Simulation summary

Al(110) surface carrying 17.8 adsorbed fluorine atoms per nm², with no termination before adsorption, reaction 1/2 F2(g) → F(surface), 0.90 nm² cell by RPBE//r2SCAN+rVV10 (remark: r2SCAN+rVV10 missed its lab check; a rebuilt layer, which a real surface needn't reach) => mean reaction energy (from zero up to this coverage) -4.23 eV, mean reaction energy (from 13.3 per nm² up to this coverage) -4.15 eV